GaTi4O3 (P-3m1), (0001) surface; r²SCAN; surface energy 0.12 J/m2
Na5Mg4Au5Sc2Sn4O20 (P-1); r²SCAN; density 6.96 g/cm³; cohesive energy 4.69 eV/atom